Calculated properties

## Sr2SiH8 (C2/m)
MACE-MPA-0 (machine-learned potential) results
volume: 13.3 Å³ per atom

## Ba2SBr2 (R-3m)
BEEF-vdW results
volume: 40.4 Å³ per atom

## SnBrI (Pnma), (001) in-plane biaxial strain of +1.5%, no out-of-plane cell relaxation
evGW0@PBEsol results
calculated band gap Eg: 3.41 eV

## WMo2Se6 (P-6m2), -1.5% biaxial strain in the (0001) plane
rev-vdW-DF2 results
volume: 20.7 Å³ per atom